Calculated properties

The (110) facet of Ag7In3 (C2/m) (slab thickness = 8.1 Å) was studied in hybrid DFT (HSE06) (remark: doubtful), where its D(E) averaged from about 0.2 eV below to about 0.2 eV above E_F equals 0.243 states/eV per atom.
A (110)-cut slab of Sr2Au2Bi (thickness ≈ 14 Å, indices referred to the ordered cell, La substituted for the outermost Sr) was studied in DFT (PBEsol), where its D(E) averaged from about 0.2 eV below to about 0.2 eV above E_F equals 0.492 states/eV per atom.
Within DFT-LDA, the (110) facet of Ca5Pd4Ag (P4/mmm) (slab thickness = 5.0 Å) is found to have a D(E) averaged from about 0.2 eV below to about 0.2 eV above E_F of 0.402 states/eV per atom.
Within DFT (PBEsol), a (010)-cut slab of NbW (~11 Å thick ({100} of the parent cubic lattice), outermost W replaced by Ta) is found to have a D(E) averaged from about 0.2 eV below to about 0.2 eV above E_F of 1.094 states/eV per atom.
Within optPBE-vdW, the (001) facet of YZn2Sn2 (Cmcm) (slab thickness = 4.3 Å) (remark: doubtful) is found to have a D(E) averaged from about 0.2 eV below to about 0.2 eV above E_F of 0.666 states/eV per atom.
V8Cr (I4/mmm) was studied in DFT (PBEsol), where its D(E) averaged from about 0.2 eV below to about 0.2 eV above E_F equals 1.559 states/eV per atom.
Within hybrid DFT (HSE06), the (110) facet of TiNb (Pm-3m) (slab thickness = 13.7 Å) is found to have a D(E) averaged from about 0.2 eV below to about 0.2 eV above E_F of 1.349 states/eV per atom.
Within DFT (PBEsol), the (11-20) surface of hcp Sn (P63/mmc) (10.1 Å film) (remark: doubtful) is found to have a D(E) averaged from about 0.2 eV below to about 0.2 eV above E_F of 0.586 states/eV per atom.
Within optPBE-vdW, B20 nickel monosilicide is found to have a D(E) averaged from about 0.2 eV below to about 0.2 eV above E_F of 0.357 states/eV per atom.
The (100) facet of V5Mo (C2/m) (slab thickness = 11.0 Å) was studied in HISS, where its D(E) averaged from about 0.2 eV below to about 0.2 eV above E_F equals 0.748 states/eV per atom.
Within HISS, the (010) facet of Ca2AlSi (Amm2) (slab thickness = 19.9 Å) is found to have a D(E) averaged from about 0.2 eV below to about 0.2 eV above E_F of 0.257 states/eV per atom.
Within DFT (PBEsol), Zr2PdSe6 (C2/m) is found to have a D(E) averaged from about 0.2 eV below to about 0.2 eV above E_F of 0.303 states/eV per atom.
A (10-10) film of InBiO2 (about 9 Å thick (on the ordered crystal's own axes), with Au for the outermost Bi) was studied in hybrid DFT (HSE06) (remark: doubtful), where its D(E) averaged from about 0.2 eV below to about 0.2 eV above E_F equals 0.149 states/eV per atom.
Within DFT-LDA, the (11-20) facet of Zr4ZnGaC2 (P-6m2) (slab thickness = 6.6 Å) is found to have a D(E) averaged from about 0.2 eV below to about 0.2 eV above E_F of 0.744 states/eV per atom.
The (10-10) surface of CaZnIn (P-62m) (12.6 Å film) was studied in hybrid DFT (HSE06), where its D(E) averaged from about 0.2 eV below to about 0.2 eV above E_F equals 0.393 states/eV per atom.
The (001) facet of Ca2W2N5 (C2/m) (slab thickness = 11.4 Å) was studied in hybrid DFT (HSE06), where its D(E) averaged from about 0.2 eV below to about 0.2 eV above E_F equals 0.173 states/eV per atom.